Formula & Symmetry & Case & Functional & Remark & Result \\
\hline
MgZn$_2$O$_3$ & - & slab model of the (10$\bar{1}$0) surface, about 10 Å thick ({211} on the underlying cubic axes) & r2SCAN & - & E$_{vac}$ − E$_{CBM}$ 5.12 eV \\
TiGeO$_4$ & C2/m & - & PBEsol & - & theoretical E$_g$ 2.75 eV \\
PtPd$_4$Cu$_3$ & Pmma & neutral antisite copper on the platinum sublattice, 32-atom cell & r2SCAN & - & electronic density of states near the Fermi level (within about 0.4 eV) 0.814 states/eV per atom \\
CdHgZn$_3$Te$_5$ & Cm & - & PET-OMAD-S (machine-learned potential) & - & volume per atom 30.4 Å3/atom \\
IrPdSi$_2$ & P2$_1$/m & - & LDA & - & electronic density of states near the Fermi level (within about 0.2 eV) 0.232 states/eV per atom \\
Ge$_3$Te$_4$ & C2/m & (1 1 0) face, 11.4 Å film & GAM & - & work function 4.63 eV \\
MgZn2P2 & P-3m1 & (11-20) surface, 3.9 Å film & PBEsol & - & ionization energy 5.10 eV \\
Hf$_3$Mn$_2$Fe & P4/mmm & - & WC & doubtful: it includes the strain energy of another functional's geometry & ΔH$_f$ -0.20 eV/atom \\